[transition-state theory on PBEsol with r2SCAN+rVV10's prefactor] Zr/Mo(211) (single adatom) (remark: the same calculation in r2SCAN+rVV10 missed its lab check on barriers): k_hop,2 per path, second-easiest direction (T = 25 °C) = 6e-30 s⁻¹, k_hop,2 per path, second-easiest direction (T = 100 °C) = 1.6e-21 s⁻¹, k_hop,2 per path, second-easiest direction (T = 250 °C) = 6.5e-12 s⁻¹, k_hop,2 per path, second-easiest direction (T = 400 °C) = 1.4e-06 s⁻¹